Calculated properties

Formula; Space group; Method; Modulus of rigidity [GPa]; Tensile modulus [GPa]; Poisson ratio; Theoretical density [g/cm3]; Bulk modulus (K) [GPa]; Universal elastic anisotropy (A_U)
spinel CoMn₂O₄; -; r2SCAN+U; 59.8; 159; 0.33; 5.07; 152; 0.77
CsSm₂CuSe₄; Cmcm; r2SCAN+rVV10; 27.3; 69.3; 0.27; 6.06; 50.3; 0.39